{"formula": "a-SiO₂ with an OH site density of 4.1 sites/nm²", "case": "(tert-butyl)phosphine adsorbed, 1.45 nm² cell", "xc": "transition-state theory on optB88-vdW//r2SCAN+rVV10", "remark": "not checked against measurements; one patch of a glass that a learned potential made; the slab has a lower form", "Arrhenius activation energy of molecular desorption at 250 °C [eV]": 0.91, "150 °C rate constant for desorption as the intact molecule, as log10(k/s⁻¹)": 5.8, "250 °C rate constant for desorption as the intact molecule, as log10(k/s⁻¹)": 7.9, "350 °C rate constant for desorption as the intact molecule, as log10(k/s⁻¹)": 9.3, "450 °C rate constant for desorption as the intact molecule, as log10(k/s⁻¹)": 10.3}